Simulation summary

| formula | space group | case | functional | remark | result |
|---|---|---|---|---|---|
| trigonal Al6 Fe1 Ge2 | P31m, trigonal | Pb-for-Ge substitution (Pb_Ge), 1 out of 12 | DFT-PBEsol | doubtful: the cells may differ in a second way, such as a distortion that only some of them made, so their differences needn't come from the stated change | electronic density of states near the Fermi level (within about 0.4 eV) 0.289 states/eV per atom |
| orthorhombic Eu2 S3 Se1 | Imm2, orthorhombic | - | DFT (r2SCAN) | doubtful: it includes the strain energy of another functional's geometry | heat of formation -1.6 eV/atom |
| WGe2 | I4/mmm | - | DFT-PBEsol | - | electronic density of states near the Fermi level (within about 0.4 eV) 0.274 states/eV per atom |
| bcc Ag | - | - | PET-OMAD-S (machine-learned potential) | - | single-crystal elastic constant C11 107.6 GPa; single-crystal elastic constant C12 116.0 GPa; single-crystal elastic constant C44 67.19 GPa |
| Mg1 O2 Zn1 | - | (001)-cut slab, roughly 12 Å in thickness, corresponding to a {110} face of the cubic parent | HSE06@PBE | - | calculated bandgap 2.9 eV |
| triclinic Cu1 F6 Ge1 | P-1, triclinic | neutral Cu monovacancy (V_Cu), supercell size: 32 atoms, reference: pure elements | r2SCAN+D3(BJ)-ATM | - | E_form 5.3 eV |
| trigonal Co2 Hf1 Ni1 Si5 | P3m1, trigonal | Sn-for-Si substitution (Sn_Si) (site 5 of 5), 1 out of 20 | hybrid DFT (HSE06) | - | electronic density of states near the Fermi level (within about 0.4 eV) 0.269 states/eV per atom |
| tetragonal Mg2 Pd1 Sn2 | I41/amd, tetragonal | (001) facet, 4.9 Å thick layer | r2SCAN+D3(BJ)-ATM | doubtful | vacuum work function 4.0 eV |